With r2SCAN+rVV10, we obtain for a C atom (bonded to N and 3 C; C-N 1.46 Å, C-C 1.54 to 1.55 Å) of intact adsorbed W(NtBu)2(NMe2)2 on clean (0001) face of Al2O3 in the alpha phase (coverage 0.73 per nm²) a height above the adsorbate-free surface's top heavy atom of 5.2 Å.
Calculations on an F atom (bonded to C, and to Ti of the surface; F-C 1.57 Å, F-surface Ti 2.10 Å; one of 2 alike) of intact adsorbed hexafluorobutadiene on clean C54 TiSi2(001) surface (coverage 0.64 per nm²) with r2SCAN+rVV10 (remark: the thin slab distorts; the surface is metastable, as it has a lower form; at best metastable, as a reacted form is lower) yield a height above the adsorbate-free surface's top heavy atom of 2.0 Å.
Calculations on a C atom (bonded to 3 F and C; C-F 1.33 to 1.35 Å, C-C 1.54 Å) of intact adsorbed hexafluoroacetylacetone (enol) on a-HfO2 with OH coverage of 6.7 nm⁻² (coverage 0.84 per nm²) with r2SCAN+rVV10 (remark: one small patch, and a learned potential made the glass; at best metastable, as a reacted form is lower; a bond of the surface opens) yield a height above the adsorbate-free surface's top heavy atom of 0.4 Å.